{"formula": "gas-phase oxidative addition Ir(acac)(cod) + CH4 → IrH(acac)(CH3)(cod)", "case": "acac: acetylacetonate, cod: 1,5-cyclooctadiene", "xc": "transition-state theory with Eckart tunneling on PW6B95-D3(BJ)//ωB97X-D3(BJ)", "remark": "the same calculation in ωB97M-V missed its lab check on rates; may be far slower at low pressure", "log10 k_HPL at 100 °C (k in cm³/molecule/s)": -33.0, "log10 k_HPL at 200 °C (k in cm³/molecule/s)": -28.8, "log10 k_HPL at 300 °C (k in cm³/molecule/s)": -25.9, "log10 k_HPL at 400 °C (k in cm³/molecule/s)": -23.9}
{"formula": "WCl6 + GeH4 → WHCl5 + GeH3Cl (gas-phase ligand exchange)", "xc": "transition-state theory with Eckart tunneling on r²SCAN-D4//ωB97X-D3(BJ)", "remark": "not checked against measurements; part of the path wasn't followed, so the barrier may be higher", "log10 k_HPL at 100 °C (k in cm³/molecule/s)": -29.1, "log10 k_HPL at 200 °C (k in cm³/molecule/s)": -25.6, "log10 k_HPL at 300 °C (k in cm³/molecule/s)": -23.2, "log10 k_HPL at 400 °C (k in cm³/molecule/s)": -21.6}
{"formula": "gas-phase reaction between W(CH3)6 and SiCl2 yielding the insertion product W(SiCl2CH3)(CH3)5", "xc": "transition-state theory with Eckart tunneling on ωB97M-V//ωB97X-D3(BJ) (ωB97X-V for some structures)", "remark": "this method missed its lab check on rates; overstated, as the saddle lies below the reactants; may be far slower at low pressure", "log10 k_HPL at 100 °C (k in cm³/molecule/s)": -14.7, "log10 k_HPL at 200 °C (k in cm³/molecule/s)": -14.8, "log10 k_HPL at 300 °C (k in cm³/molecule/s)": -14.9, "log10 k_HPL at 400 °C (k in cm³/molecule/s)": -14.9}
{"formula": "gas-phase silyl group transfer between Co(CH2CHCH2)(CO)3 and Si2Cl6 producing Co(SiCl3)(CO)3 and SiCl3CH2CHCH2", "xc": "transition-state theory with Eckart tunneling on r²SCAN-D4//ωB97X-D3(BJ)", "remark": "not checked against measurements; part of the path wasn't followed, so the barrier may be higher", "log10 k_HPL at 100 °C (k in cm³/molecule/s)": -45.8, "log10 k_HPL at 200 °C (k in cm³/molecule/s)": -39.6, "log10 k_HPL at 300 °C (k in cm³/molecule/s)": -35.4, "log10 k_HPL at 400 °C (k in cm³/molecule/s)": -32.5}
{"formula": "protolytic elimination of HF from MoF5 + H2O2 to form Mo(OOH)F4 in the gas phase", "xc": "transition-state theory with Eckart tunneling on PBE0-D3(BJ)//ωB97X-D3(BJ)", "remark": "the same calculation in ωB97M-V missed its lab check on rates", "log10 k_HPL at 100 °C (k in cm³/molecule/s)": -14.4, "log10 k_HPL at 200 °C (k in cm³/molecule/s)": -14.4, "log10 k_HPL at 300 °C (k in cm³/molecule/s)": -14.4, "log10 k_HPL at 400 °C (k in cm³/molecule/s)": -14.4}
{"formula": "oxidative addition RhH(CO)3(g) + H2S(g) → RhH2(SH)(CO)3(g)", "xc": "transition-state theory with Eckart tunneling on r²SCAN-D4//ωB97X-D3(BJ)", "remark": "the same calculation in ωB97M-V missed its lab check on rates; may be far slower at low pressure", "log10 k_HPL at 100 °C (k in cm³/molecule/s)": -16.2, "log10 k_HPL at 200 °C (k in cm³/molecule/s)": -15.6, "log10 k_HPL at 300 °C (k in cm³/molecule/s)": -15.2, "log10 k_HPL at 400 °C (k in cm³/molecule/s)": -14.9}
{"formula": "gas-phase protonolysis CpNi(NO) + HCl → NiCl(NO) + CpH", "xc": "transition-state theory with Eckart tunneling on r²SCAN-D4//ωB97X-D3(BJ)", "remark": "the same calculation in ωB97M-V missed its lab check on rates; spin-contaminated; part of the path wasn't followed, so the barrier may be higher; a lower saddle may exist", "log10 k_HPL at 100 °C (k in cm³/molecule/s)": -22.8, "log10 k_HPL at 200 °C (k in cm³/molecule/s)": -20.4, "log10 k_HPL at 300 °C (k in cm³/molecule/s)": -18.8, "log10 k_HPL at 400 °C (k in cm³/molecule/s)": -17.7}
{"formula": "protolytic elimination of HI from TiI4 + CH3SH to form Ti(CH3S)I3 in the gas phase", "xc": "transition-state theory with Eckart tunneling on CCSD(T)//ωB97X-D3(BJ)", "remark": "the same calculation in ωB97M-V missed its lab check on rates; its basis overbinds saddles with such heavy atoms, so the barrier is probably too low", "log10 k_HPL at 100 °C (k in cm³/molecule/s)": -24.8, "log10 k_HPL at 200 °C (k in cm³/molecule/s)": -22.4, "log10 k_HPL at 300 °C (k in cm³/molecule/s)": -20.8, "log10 k_HPL at 400 °C (k in cm³/molecule/s)": -19.7}
{"formula": "the gas-phase silylation YCl3 + Si2Cl6 → Y(SiCl3)Cl2 + SiCl4", "xc": "transition-state theory with Eckart tunneling on PBE0-D3(BJ)//ωB97X-D3(BJ)", "remark": "not checked against measurements", "log10 k_HPL at 100 °C (k in cm³/molecule/s)": -23.2, "log10 k_HPL at 200 °C (k in cm³/molecule/s)": -21.5, "log10 k_HPL at 300 °C (k in cm³/molecule/s)": -20.4, "log10 k_HPL at 400 °C (k in cm³/molecule/s)": -19.6}
{"formula": "gas-phase ligand exchange Ru(acac)2(CO)2 + Al(CH3)2Cl → Ru(acac)Cl(CO)2 + Al(acac)(CH3)2", "case": "acac: acetylacetonate", "xc": "transition-state theory with Eckart tunneling on PBE0-D3(BJ)//ωB97X-D3(BJ) (ωB97X-V for some structures)", "remark": "not checked against measurements; overstated, as the saddle lies below the reactants", "log10 k_HPL at 100 °C (k in cm³/molecule/s)": -10.8, "log10 k_HPL at 200 °C (k in cm³/molecule/s)": -11.9, "log10 k_HPL at 300 °C (k in cm³/molecule/s)": -12.5, "log10 k_HPL at 400 °C (k in cm³/molecule/s)": -13.0}
{"formula": "formation of MoCl3 and GeH3Cl from MoCl4 and GeH3 via gas-phase abstraction", "xc": "transition-state theory with Eckart tunneling on PBE0-D3(BJ)//ωB97X-D3(BJ)", "remark": "not checked against measurements; overstated, as the saddle lies below the reactants", "log10 k_HPL at 100 °C (k in cm³/molecule/s)": -10.7, "log10 k_HPL at 200 °C (k in cm³/molecule/s)": -11.4, "log10 k_HPL at 300 °C (k in cm³/molecule/s)": -11.8, "log10 k_HPL at 400 °C (k in cm³/molecule/s)": -12.1}
{"formula": "protolytic elimination of HF from IrClF5 + HCl to form IrCl2F4 in the gas phase", "xc": "transition-state theory with Eckart tunneling on CCSD(T)//ωB97X-D3(BJ)", "remark": "the same calculation in ωB97M-V missed its lab check on rates; one step's saddle wasn't found in DFT; strong spin-orbit coupling is left out; its basis overbinds saddles with such heavy atoms, so the barrier is probably too low", "log10 k_HPL at 100 °C (k in cm³/molecule/s)": -21.3, "log10 k_HPL at 200 °C (k in cm³/molecule/s)": -19.3, "log10 k_HPL at 300 °C (k in cm³/molecule/s)": -18.0, "log10 k_HPL at 400 °C (k in cm³/molecule/s)": -17.1}
{"formula": "gas-phase ligand exchange Ni(tmeda)Cl2 + SiH2I2 → Ni(tmeda)ClI + SiH2ClI", "case": "tmeda: tetramethylethylenediamine", "xc": "transition-state theory with Eckart tunneling on PBE0-D3(BJ)//ωB97X-D3(BJ)", "remark": "not checked against measurements", "log10 k_HPL at 100 °C (k in cm³/molecule/s)": -20.8, "log10 k_HPL at 200 °C (k in cm³/molecule/s)": -20.0, "log10 k_HPL at 300 °C (k in cm³/molecule/s)": -19.4, "log10 k_HPL at 400 °C (k in cm³/molecule/s)": -18.9}
{"formula": "gas-phase reaction Cu(Me-amd) + OH → Cu(CH3NC(CH2)NCH3) + H2O", "case": "Me-amd: N,N'-dimethylacetamidinate", "xc": "transition-state theory with Eckart tunneling on PBE0-D3(BJ)//ωB97X-D3(BJ)", "remark": "not checked against measurements; in ωB97M-V at 300 °C it's limited by collisions, so only an upper bound; overstated, as the saddle lies below the reactants; the pair may be trapped as a complex", "log10 k_HPL at 100 °C (k in cm³/molecule/s)": -9.2, "log10 k_HPL at 200 °C (k in cm³/molecule/s)": -9.2, "log10 k_HPL at 300 °C (k in cm³/molecule/s)": -9.2, "log10 k_HPL at 400 °C (k in cm³/molecule/s)": -9.2}
{"formula": "the gas-phase protolysis SiH3N(CH3)2 + (CH3)2NNH2 → SiH3NHN(CH3)2 + HN(CH3)2", "xc": "transition-state theory with Eckart tunneling on r²SCAN-D4//ωB97X-D3(BJ)", "remark": "the same calculation in ωB97M-V missed its lab check on rates", "log10 k_HPL at 100 °C (k in cm³/molecule/s)": -26.8, "log10 k_HPL at 200 °C (k in cm³/molecule/s)": -24.6, "log10 k_HPL at 300 °C (k in cm³/molecule/s)": -23.1, "log10 k_HPL at 400 °C (k in cm³/molecule/s)": -22.0}
{"formula": "gas-phase reaction Hf(CH3O)(MeCp)2(CH3) + cyclo[NHSiH2NHSiH2] → Hf(NHSiH2NHSiH2(cyclo[C(CH3)CHCHCHCH]))(CH3O)(MeCp)(CH3)", "case": "second reactant: a molecular model of a silazane ring of two Si; surface modeled: silicon nitride", "xc": "transition-state theory with Eckart tunneling on PBE0-D3(BJ)//ωB97X-D3(BJ)", "remark": "not checked against measurements; another of the model's groups binds in the highest saddle, which may lie too low; a structure keeps a stray imaginary mode; part of the path wasn't followed, so the barrier may be higher", "log10 k_HPL at 100 °C (k in cm³/molecule/s)": -26.9, "log10 k_HPL at 200 °C (k in cm³/molecule/s)": -24.7, "log10 k_HPL at 300 °C (k in cm³/molecule/s)": -23.2, "log10 k_HPL at 400 °C (k in cm³/molecule/s)": -22.2}